Formula, System, Functional, Remark, Average reaction energy from zero to this coverage [eV], "avg. reaction energy, initial coverage 4.7 nm⁻², final coverage as stated [eV]"
"initially bare rutile SnO2(110), after replacing 7.0 O per nm² by 2 Br each", "reaction O(surface) + 2 HBr(g) → 2 Br(surface) + H2O(g), 1.29 nm² cell", rev-vdW-DF2//r2SCAN+rVV10, "not checked against measurements; a rebuilt layer, which a real surface needn't reach; sensitive to the slab's thickness", -0.81, 0.32